Crystal & Case & Method & Remark & Result \\
\hline
adlayer of EtCp on Al/Ru-terminated RuAl(110) & cell cross-section 1.77 nm^2 & r²SCAN+rVV10//rev-vdW-DF2 & not checked against measurements; the slab's lower magnetic state isn't used & mean formation energy per adsorbate (0.6 per nm², against CH4(g) and H2(g)) 5.85 eV; mean formation energy per adsorbate (1.1 per nm², against CH4(g) and H2(g)) 5.84 eV; mean formation energy per adsorbate (1.7 per nm², against CH4(g) and H2(g)) 5.85 eV; mean formation energy per adsorbate (2.3 per nm², against CH4(g) and H2(g)) 5.95 eV; mean formation energy per adsorbate (2.8 per nm², against CH4(g) and H2(g)) 6.27 eV; mean formation energy per adsorbate (3.9 per nm², against CH4(g) and H2(g)) 6.66 eV \\
atomic H adsorbed on the Al/Cu-terminated (001) surface of η2-CuAl (axis setting b < c < a) & cell cross-section 1.23 nm^2 & rev-vdW-DF2 & not checked against measurements; the surface itself rearranges & mean formation energy per adsorbate (12.2 per nm², against H2(g)) 0.00 eV; mean formation energy per adsorbate (14.6 per nm², against H2(g)) 0.00 eV; mean formation energy per adsorbate (16.2 per nm², against H2(g)) 0.01 eV; mean formation energy per adsorbate (20.3 per nm², against H2(g)) 0.06 eV \\
an adlayer of atomic F on Al/Cu-terminated θ-CuAl2(101) & 1.41 nm² cell & r²SCAN+rVV10//rev-vdW-DF2 & not checked against measurements; lies above a mixture of thinner and denser layers in rev-vdW-DF2 & mean formation energy per adsorbate (4.3 per nm², against F2(g)) -4.44 eV \\
an adlayer of atomic Cl on Rh(100) & 1.16 nm² cell & r²SCAN+rVV10//rev-vdW-DF2 & - & mean formation energy per adsorbate (10.3 per nm², against Cl2(g)) -2.07 eV; mean formation energy per adsorbate (13.8 per nm², against Cl2(g)) -1.25 eV \\
an adlayer of atomic Ni on Al-terminated Ni2Al3(10-11) & 1.21 nm² cell & rev-vdW-DF2 & not checked against measurements & mean formation energy per adsorbate (20.7 per nm², against Ni(s)) -0.03 eV \\
an adlayer of atomic O on Al-terminated NiAl(100) & 1.0 nm² cell & RPBE//rev-vdW-DF2 & not checked against measurements; the surface itself rearranges; lies above a mixture of thinner and denser layers in rev-vdW-DF2; may be far too high, as forms that rebuild the surface were set aside & mean formation energy per adsorbate (9.0 per nm², against O2(g)) -4.06 eV; mean formation energy per adsorbate (10.0 per nm², against O2(g)) -3.97 eV \\
adlayer of CH$_3$C on the Al-terminated (110) facet of ZrAl$_3$ in the D0₂₃ structure & cell cross-section 1.47 nm^2 & rev-vdW-DF2 & not checked against measurements & mean formation energy per adsorbate (0.7 per nm², against CH4(g) and H2(g)) 1.97 eV; mean formation energy per adsorbate (2.7 per nm², against CH4(g) and H2(g)) 2.07 eV; mean formation energy per adsorbate (4.1 per nm², against CH4(g) and H2(g)) 2.09 eV; mean formation energy per adsorbate (5.4 per nm², against CH4(g) and H2(g)) 2.15 eV; mean formation energy per adsorbate (6.8 per nm², against CH4(g) and H2(g)) 2.22 eV \\
Ir(100) slab with a HCOO adsorbate layer & cell cross-section 1.19 nm^2 & optB88-vdW//rev-vdW-DF2 & - & mean formation energy per adsorbate (0.8 per nm², against H2O(g), CH4(g) and H2(g)) 0.84 eV; mean formation energy per adsorbate (2.5 per nm², against H2O(g), CH4(g) and H2(g)) 0.81 eV; mean formation energy per adsorbate (3.4 per nm², against H2O(g), CH4(g) and H2(g)) 0.79 eV; mean formation energy per adsorbate (5.0 per nm², against H2O(g), CH4(g) and H2(g)) 0.79 eV; mean formation energy per adsorbate (6.7 per nm², against H2O(g), CH4(g) and H2(g)) 0.78 eV; mean formation energy per adsorbate (7.6 per nm², against H2O(g), CH4(g) and H2(g)) 1.00 eV \\